Calculated properties

With HSE06, we obtain for the (100) face of CaMg2Zn9 (C2/m) (film 8.5 angstroms in thickness) a WF of 4.15 eV.

With HISS, we obtain for the (110) face of Sc4RuPd3 (P4/mmm) (film 11.3 angstroms in thickness) a WF of 3.83 eV.

With r²SCAN+D3(BJ)-ATM, we obtain for the (100) face of V5Al (Cmmm) (film 6.4 angstroms in thickness) a WF of 5.07 eV.

Calculations on the (100) face of YCuBC (P4/nmm) (film 3.5 angstroms in thickness) with LDA yield a WF of 3.78 eV.

With PBEsol, we obtain for the (100) face of Ta2Mo9 (P-1) (film 15.5 angstroms in thickness) a WF of 4.17 eV.

Calculations on the (101) face of NbSn2 (I4/mcm) (film 10.8 angstroms in thickness) with r2SCAN yield a WF of 4.38 eV.

With PBEsol+D3(BJ), we obtain for a slab cut parallel to the (100) plane of Mg2Zn2Al (ca. 13 Å thick, in the ordered crystal's own setting, outermost Mg sites occupied by Pb) a WF of 4.04 eV.

Calculations on the (100) face of Pd3Au (I4/mmm) (film 3.9 angstroms in thickness) with PBEsol yield a WF of 5.36 eV.

Calculations on the (101) surface of TiBi2 (I4/mcm) (4.5 Å film) with r2SCAN yield a WF of 4.18 eV.

With LDA+SOC, we obtain for the (101) face of ZrAu (P4/mmm) (film 9.8 angstroms in thickness) a WF of 4.48 eV.

Calculations on the (111) face of Co6BSn2 (Fm-3m) (film 8.6 angstroms in thickness) with r²SCAN+rVV10 yield a WF of 4.49 eV.

With HSE06, we obtain for the (110) face of lutetium polonide (Fm-3m) (film 6.5 angstroms in thickness) a WF of 3.18 eV.

Calculations on a free-standing 2D crystal of HfSe5 (Cmcm) (N = 2 layers) with r²SCAN+D3(BJ) yield a WF of 5.11 eV.

Calculations on the (11-20) face of GdGa2 (P6/mmm) (film 6.3 angstroms in thickness) with r2SCAN yield a WF of 4.25 eV.

Calculations on the (100) face of V4Pd (Fmmm) (film 10.7 angstroms in thickness) with WC yield a WF of 3.59 eV.

With r²SCAN+SOC, we obtain for the (010) face of La5YSb6 (C2/m) (film 13.6 angstroms in thickness) a WF of 3.43 eV.

With PBEsol, we obtain for a slab cut parallel to the (001) plane of ZrMnGe (ca. 14 Å thick, in the ordered crystal's own setting, outermost Zr sites occupied by Ti) a WF of 4.12 eV.

With r2SCAN, we obtain for the (110) surface of BaHg2 (Imma) (8.6 Å film) a WF of 2.79 eV.

With PBEsol, we obtain for the (10-10) face of Co4ZnGa3 (R-3m) (film 5.8 angstroms in thickness) a WF of 4.59 eV.

With r2SCAN, we obtain for the (100) face of Mg4In3Ga2 (C2/m) (film 9.2 angstroms in thickness) a WF of 4.04 eV.

Calculations on a free-standing 2D crystal of VSnPtSe6 (Cm) (N = 2 layers) with LDA yield a WF of 5.60 eV.

Calculations on the (101) surface of VW4Si3 (I4/mcm) (8.6 Å film) with PBEsol yield a WF of 4.57 eV.

Calculations on the (10-11) surface of La6Al7 (R-3m) (14.9 Å film) with SOGGA yield a WF of 2.87 eV.

With r²SCAN+SOC, we obtain for the (110) face of TiNbCN (I41md) (film 4.6 angstroms in thickness) a WF of 3.64 eV.

With r2SCAN, we obtain for the (010) face of CoCu7 (P21/m) (film 5.0 angstroms in thickness) (remark: doubtful: the cell isn't fully relaxed) a WF of 4.41 eV.

Calculations on the (100) face of TaNb3C2 (Pmn21) (film 4.6 angstroms in thickness) with r²SCAN+rVV10 yield a WF of 3.66 eV.

With PBEsol, we obtain for the (10-10) face of HfMoAs (P-62m) (film 18.3 angstroms in thickness) a WF of 4.06 eV.

Calculations on the (100) face of Ti2VSi2Ge (Cmmm) (film 10.6 angstroms in thickness) with r²SCAN+SOC yield a WF of 4.07 eV.

Calculations on a (110) film of Ti3TaNb (about 10 Å thick (on the ordered crystal's own axes), with Hf for the outermost Nb) with r2SCAN yield a WF of 3.47 eV.

With PBEsol, we obtain for the (11-20) face of PtPdNi2 (R-3m) (film 6.7 angstroms in thickness) a WF of 4.79 eV.

Calculations on a sheet of Zr2SSeTe2 (Pm) (4 layers) with r²SCAN+D3(BJ) yield a WF of 4.97 eV.

Calculations on the (010) surface of Hf3Mo2Pd (Cmmm) (13.7 Å film) with PBEsol yield a WF of 4.53 eV.